clean Cu(111) surface, intact adsorbed SiH2I2, coverage = 1.14/nm2
functional: r²SCAN on r²SCAN+rVV10 geometries
remark: partly dissociated, with a bond stretched by over 18%; at best metastable, as a reacted form is lower
work function of the adsorbate-covered surface: 4.48 eV